Calculated properties

When ThNi2B2C (space group I4/mmm, #139) is calculated with r2SCAN meta-GGA, the main component Vzz of the EFG tensor at Th is 28.5 ×10²¹ V/m², the (Vxx − Vyy)/Vzz at the Th site is 0.00, the unsigned quadrupole coupling constant (QCC) of Th is 2146 MHz, the Th NQR frequency ν_NQR (highest line) is 644 MHz, the main component Vzz of the EFG tensor at Ni is 2.85 ×10²¹ V/m² and the (Vxx − Vyy)/Vzz at the Ni site is 0.00.
When YNiRu2B (space group P4/mmm, #123) is calculated with r2SCAN meta-GGA, the main component Vzz of the EFG tensor at Y is -1.29 ×10²¹ V/m², the (Vxx − Vyy)/Vzz at the Y site is 0.00, the main component Vzz of the EFG tensor at Ni is 1.07 ×10²¹ V/m², the (Vxx − Vyy)/Vzz at the Ni site is 0.00, the unsigned quadrupole coupling constant (QCC) of Ni is 4.21 MHz and the Ni NQR frequency ν_NQR (highest line) is 2.10 MHz.